RPBE//rev-vdW-DF2 run on SiI₃OCH₃* → SiI₂OCH₃* + I* on O-precovered, Si-terminated NbSi₂(10-12) (11.7 O/nm²), surface cell area 1.53 nm² (remark: not checked against measurements; the surface itself rearranges; the layer rearranges into a lower form than its reference; the layer rearranges into a higher form than its reference, and a lower one may exist; the layer has a lower arrangement that the search missed; may include a further rebuilding of the surface) finished: reaction energy (each species adsorbed separately) = -0.75 eV
HSE06 ΔSCF on r²SCAN+rVV10 geometries run on silanol-terminated SiO₂ (α-cristobalite, (101) face) with 4.9 single ≡Si–OH sites per nm², Si atom (in C3H9O4Si; bonded to H and 2 O, and to O of the surface) of the adsorbed product of the step O-SiHMe(OEt)* + O3 → O-SiH(OEt)(OOOMe)* (earlier: SiHMe(OEt)2 binds at O-H and loses OEt as EtOH), adsorbate coverage of 0.61 per nm² (remark: its lab check passed, but had no case like this; the product may have lower forms) finished: core-level Si 2p3/2 binding energy (from the vacuum level of the adsorbate-free surface, calibrated to one measured line) = 108.14 eV, core-level Si 2p3/2 binding-energy shift (relative to the substrate's own line) = -0.55 eV
DD-r²SCAN run on wurtzite gallium nitride, germanium incorporated on the gallium sublattice neighboring a missing gallium atom, total magnetization (μB): 2 for q = 0, 1 for q = -1 (remark: such values missed their lab check) finished: vertical emission energy if radiative (electron capture at charge 0) = 1.28 eV, vertical photoionization energy (electron release from charge -1) = 2.51 eV, vertical emission energy if radiative (hole capture at charge -1) = 1.18 eV, vertical photoionization energy (hole release from charge 0) = 2.41 eV
PBEsol ΔSCF on r²SCAN+rVV10 geometries run on clean β-Ga₂O₃(010) surface, B atom (in BCl2; bonded to 2 Cl, and to 2 O of the surface) of reacted BCl3 (split into BCl2 (on Ga and O) and Cl (on Ga)), adsorbate coverage of 0.73 per nm² (remark: not checked against measurements; the surface is metastable, as it has a lower form; other products may be lower) finished: core-level B 1s binding-energy shift (relative to B bonded to 3 Cl in gaseous BCl3) = -0.71 eV
RPBE//rev-vdW-DF2 run on the reaction AlH2(CH3)* → AlH2* + CH3* on Al-terminated D023-ZrAl3(110) (remark: this method puts whole depositions too far uphill) finished: reaction energy (each species adsorbed separately) = 0.56 eV
ωB97M-V//r²SCAN+rVV10 run on bulk solid phase of PbF₂ (Fm-3m), etch reaction PbF2(s) + 2 HNMe2(g) → Pb(NMe2)2(g) + 2 HF(g) (remark: only r2SCAN+rVV10 has a lab check's verdict) finished: overall reaction energy per atom removed = 4.32 eV
r²SCAN+rVV10 run on a-Al₃O₃N, one Ne atom, at one cell's bottleneck, in a ring of 5 Al, 1 N and 4 O atoms, centred 1.8 Å from the nearest atom of the undisturbed glass, closest contact Ne to O 2.22 Å, at the transition state (remark: a learned potential made the glass; bonds of the glass change) finished: harmonic wavenumber of the guest with the glass held still (highest mode) = 410 cm-1, harmonic wavenumber of the guest with the glass held still (2nd highest mode) = 290 cm-1
HSE06-D3(BJ)//r²SCAN+rVV10 run on GaP(110) slab, otherwise clean, reaction Ga(C2H5)2* → GaC2H5* + H* + C2H4(g) (β-hydride elimination; the group's β H atom goes to a surface Ga atom that is three or more bonds from its site) at two bonded surface atoms (Ga-H and P-Ga(C2H5)2), 1.25 nm² supercell (remark: its k-points omit Γ, so the gap may be too wide) finished: calculated gap of the thin slab with its surface states (before the step) = 2.40 eV, highest occupied level of the slab (before the step, relative to vacuum) = -5.51 eV, lowest unoccupied level of the slab (before the step, relative to vacuum) = -3.11 eV, calculated gap of the thin slab with its surface states (at the transition state) = 2.43 eV, calculated gap of the thin slab with its surface states (after the step, with any gaseous product gone) = 2.41 eV, highest occupied level of the slab (after the step, with any gaseous product gone, relative to vacuum) = -5.56 eV
RPBE on r²SCAN+rVV10 geometries run on shorted capacitor of wurtzite Al0.67Sc0.33N (0001) on Mo(110) and under Ti-ended TiN(111), 8 cation planes thick, ordered alloy with zigzag chains of the rarer cation, bcc Mo and rock-salt TiN strained to fit the film, abrupt single-domain model (remark: not checked against measurements; the top electrode is strained by up to 5.6%) finished: difference between the polarities in the two interfaces' mean electron barrier (polarized up minus down) = 0.35 eV, energy difference between the polarities (polarized up minus down) = 0.80 J/m²
PBE0-D3(BJ)/SMD//B3LYP-D4 run on the aqueous cleavage of the In-O bond of In(OH)2(H2O)-OZn(OH)(H2O)2 (a cluster model of an oxide of In, Ga, Zn or Sn, such as IGZO or ITO) by acid hydrolysis with H3O⁺, 3 further explicit waters, etchant at 1 mol/L, hydrolysis (remark: this method missed its lab check; the change with temperature is unreliable; the metal has fewer neighbors than in many solids, so may react far more easily than its film; the metal may hold too few waters; ωB97M-V's barriers on metals are below measured ones; forms with a further bridge, which can be much lower, were left out) finished: log10 of the Eyring rate per bond in s⁻¹ (80 °C, 1 mol/L of etchant) = 8.1, log10 of the Eyring rate per bond in s⁻¹ (160 °C, 1 mol/L of etchant) = 8.7
RPBE//rev-vdW-DF2 run on decomposition of CH₃NH₂* into CH₃NH* and H* over the Mo/Si-terminated (110) facet of MoSi₂ in its tetragonal phase finished: activation barrier from the adsorbed reactant = 1.52 eV, energy of the transition state relative to the gas-phase reactant = 0.83 eV
LAK ΔSCF on r²SCAN geometries run on a-In–Ga–Zn–O with cation ratio In:Ga:Zn = 1:3:6, Zn atom (neighbours O at 1.85, 1.90 and 1.94 Å; nearest metal Ga at 2.98 Å; 2.41 Å from the defect) at an O vacancy (charge +2; the missing O was bonded to 2 Ga and 1 Zn; nearest metals Ga at 1.6 Å, Ga at 2.0 Å, Zn at 2.4 Å, Ga at 3.3 Å and Zn at 3.3 Å) (remark: not checked against measurements; a learned potential made the glass; includes a lasting rearrangement of the glass; without the cell's charged background, about 0.2 eV higher per unit of positive charge) finished: core-level Zn 2p binding-energy shift (relative to its element's mean in the defect-free film) = 1.17 eV
r²SCAN+rVV10 run on Y adatom on free-standing O-doped 1H-MoSe₂ monolayer (one upper-face Se replaced by O), at the preferred binding site finished: shortest Y-Mo distance = 2.89 Å
harmonic transition-state theory on rev-vdW-DF2 run on surface reaction Ta(CH₃)₃(NH₂)Cl₂(a) → Ta(CH₃)₃(NH)Cl₂(a) + H(a) on the N termination of ε-TaN(10-11) (remark: this method missed its lab check on barriers) finished: log10 of the backward rate constant in s⁻¹ (300 °C, per site at unit coverages) = -14.9
DFT-PBEsol run on cubic Y2O3 (Ia-3), Au migration by the interstitial mechanism, path: the lowest for long-range travel, charge -1 (remark: a rival form or path lies close; not checked against measurements) finished: migration volume (positive if pressure raises the barrier) = -2.6 Å³, slope of the migration barrier with tensile biaxial strain in the (001) plane (minimum over orientations) = -40 meV/%, slope of the migration barrier with tensile biaxial strain in the (001) plane (maximum over orientations) = 139 meV/%, slope of the migration barrier with tensile strain under uniaxial stress along [110] (minimum over orientations) = -64 meV/%, slope of the migration barrier with tensile strain under uniaxial stress along [110] (maximum over orientations) = 85 meV/%
DFT-r2SCAN run on indium zinc oxide (amorphous, 1 In per 2 Zn), 11 O atoms (those within 4 Å of the defect) at an O vacancy (charge 0; the missing O was bonded to 1 In and 3 Zn; nearest metals Zn at 1.6 Å, In at 1.6 Å, Zn at 2.2 Å, Zn at 2.8 Å and In at 3.3 Å) (remark: not checked against measurements; a learned potential made the glass; it may ionize in a larger cell) finished: mean initial-state O 1s binding-energy shift (relative to the same atoms without the defect) = -0.03 eV
HISS run on zinc-blende GaAs (F-43m), Be on Ga's site next to a vacancy of As, net spin 1 μB at charge +1 and 0 μB at charge 0, in a metastable form at charge +1 and 0 (remark: one charge is never the lowest (negative U); such values missed their lab check) finished: vertical emission energy if radiative (electron capture at charge +1) = 0.59 eV, vertical photoionization energy (hole release from charge +1) = 1.13 eV
PBEsol on rescaled r²SCAN geometries run on an extra N atom in amorphous Ta50C25N25, in one cell, at the highest saddle of the easiest endless path, with nearby atoms C 1.48, Ta 2.06, Ta 2.06, Ta 2.09 Å away, without zero-point energy (remark: not checked against measurements; a cell of the glass isn't fully settled; the settled glass's own saddles weren't calculated, which makes the barrier unsure; a most stable site has a host atom moved to another place, and a lower one may have been missed; exchange with the host's own atoms wasn't searched, and may be easier; for H in metallic glasses such barriers are mostly above the measured ones; a learned potential made the glass) finished: activation energy of diffusion = 3.54 eV
r²SCAN+rVV10 run on supported Bi_3 cluster on Mo(110) with a half-monolayer (2×1) adlayer of O in 3-fold hollows, lowest-energy 3D or upright configuration finished: shortest Bi-Bi distance within the cluster = 2.84 Å, shortest distance to a surface O atom = 2.40 Å, net Bader charge on the cluster = 0.50 e, net Hirshfeld spin moment on the cluster = 0.0 μB, adhesion energy against the free cluster frozen in this shape (positive if bound) = 2.23 eV
DD-PBE0 on HSE06 geometries run on wurtzite aluminum nitride, vanadium incorporated on the aluminum sublattice, charge +1, spin 1/2, about Cs symmetry, nucleus: Al with 4 N at 1.87 to 1.93 Å, 3.07 Å from the atom with the most spin, mean of 2 alike (remark: sensitive to the k-mesh; the isotropic part lacks core polarization) finished: isotropic ²⁷Al hyperfine coupling a = 14.6 MHz, axial ²⁷Al hyperfine coupling b (A∥ = a + 2b) = 1.29 MHz
r²SCAN+rVV10 run on amorphous CaMgSi2O6, reaction Mg-O + NH3 → Mg-NH2 + H-O of one molecule with one Mg-O bond, at one 1.96 Å bond picked as typical, with the attacked Mg bonded to 4 O, and the leaving O to 1 Si, 1 Mg and 1 Ca at angles of 104° and 127° to the bond (remark: a learned potential made the glass; other bonds change too) finished: zero-point correction to the energy of the molecule beside the bond before it reacts (relative to the free gas and the empty glass) = 0.13 eV
r²SCAN+rVV10 run on single Ru adatom at a square-microfaceted A step of Ru(0001) whose edge has Ni in every third site (remark: this method missed its lab check on barriers; the program warned about an electronic state; functionals disagree on its spin; the slab's magnetism may be an artefact; the added element's arrangement is assumed) finished: hopping barrier on the upper terrace = 0.614 eV, hopping barrier along the step's foot = 1.236 eV, barrier for descending the step by a hop, from its upper edge = 0.883 eV, Ehrlich-Schwoebel barrier by a hop (descent saddle less terrace saddle) = 0.569 eV, barrier for descending the step by exchange, from its upper edge = 0.474 eV, Ehrlich-Schwoebel barrier by exchange (descent saddle less terrace saddle) = 0.159 eV
DFT-HSE06 run on vacant N site near the interface of Si₃N₄ on both polar faces of GaN, a-Si₃N₄/GaN(000-1) N-face, interface 2, 3.7 Å into the a-Si₃N₄, site bonded to 3 Si (remark: one site in one model) finished: net spin moment (charge state +1) = 0.00 μB, shortest distance across the vacancy, Si-Si (charge state +1) = 2.50 Å
r²SCAN on r²SCAN+rVV10 geometries run on a free-standing (111) film of 6 cation layers cut from monoclinic (P21/c) Hf0.5Zr0.5O2, Hf and Zr in alternate planes, bare, doped with 1 Si for Hf per 49 Å² cell, dopants in the second cation layer (remark: the same calculation in r2SCAN+rVV10 missed its lab check) finished: segregation energy from the film's middle (negative if favorable) = -0.546 eV per Si
r²SCAN+rVV10 run on hydroxylated monoclinic HfO2(-111), with 2.3 terminal OH and 2.3 bridging OH per nm², band of the bend of OH bonded to two Hf (the lower in wavenumber of 2 such; one mode per cell) at the reacting site before the step O-H* + GaEt3 → O-GaEt2* + C2H6, 1.3 nm² cell (remark: not checked against measurements) finished: infrared intensity (per cell, field normal to the surface) = 35 km/mol
r²SCAN+rVV10 run on RP-structured Ba₅Ti₄O₁₃, stress-free, space group Fmm2 (remark: not checked against measurements) finished: mean bond length of Ba = 2.812 Å, shortest bond of Ba = 2.731 Å, effective coordination number of Ba = 10.7, largest displacement of Ba from its ideal site = 0.10 Å, mean bond length of Ti = 1.964 Å, shortest bond of Ti = 1.868 Å
DFT-r2SCAN run on GaN (P63mc) at a doping level of 1.2×10²¹ cm⁻³ (2.78% substitution of Ga by In), periodic dopants in the neutral charge state, lattice vectors of the r2SCAN-relaxed undoped host, spin-orbit effects omitted (remark: not checked against measurements) finished: dopant scattering potential for electrons (rms matrix element times cell volume, between states 0.61 Å⁻¹ apart and 1.21 eV from the band edge) = 38 eV Å³
PBE0-D3(BJ)/SMD//B3LYP-D4 run on aqueous Ge(OH)₃-SiH₃ + HF + H₃O⁺ reaction (Ge–Si cleavage, SiGe cluster model), 3 extra explicit H2O, [preassociated etchant] = 1 M, associative mechanism (remark: this method missed its lab check; the change with temperature is unreliable; ωB97M-V's barriers for Ge and SiGe are far above those from measured etch rates) finished: log10 of the Eyring rate per bond in s⁻¹ (80 °C, 1 mol/L of preassociated etchant) = -16.5
DFT-PBEsol run on silicon interfacial diffusion at the coincidence-lattice interface of Rh(111) against Al-terminated Al₂O₃(0001) in its α phase, periodic interface cell with 3:1 surface cells, 30° between the lattices, Al₂O₃ strain -2.2% × -2.2% (remark: the same calculation in r2SCAN missed its lab check; an idealized interface; the cell's two interfaces act on each other across the thin layer) finished: segregation energy from its most stable site in bulk Rh (negative if bound) = -0.40 eV
HISS run on interstitial H near the Al₂O₃/Al₀.₂₅Ga₀.₇₅N(0001) interface, interface 2: Al₂O₃ on the (000-1) N-terminated face of Al₀.₂₅Ga₀.₇₅N, site 0.9 Å into the Al₀.₂₅Ga₀.₇₅N, bonded to 1 N at q = +1, to 2 Al at q = -1 (remark: one site in one model; one charge is only metastable; the H stays a proton, with its electrons on the stack's own atoms; the same calculation in HSE06 missed its lab check) finished: transition level above valence band of Al0.25Ga0.75N (+1/0) = 5.32 eV
DFT-r2SCAN run on Mg_Ir in a-Ir₄₅Ta₅₅, average over sites (remark: a learned potential made the glass) finished: Bader charge of Mg = 1.57 e, Bader volume of Mg = 5.0 Å³, magnetic moment of Mg = 0 μB, distance from Mg to its nearest atom = 2.56 Å
DFT-r2SCAN run on added Ta atom in a-Si₃N₄, charge state 0, ground-state site in each structural model, averaged over models (remark: not checked against measurements; a learned potential made the glass; the guest binds to a flaw of the glass in some cells; charge or spin leaves the guest in some cells) finished: solution energy (against bulk Ta) = 1.53 eV, solution energy (against a free Ta atom) = -6.39 eV